First-principles data

- La2PtAg (space group P4/mmm): HISS calculated band-gap energy 0.00 eV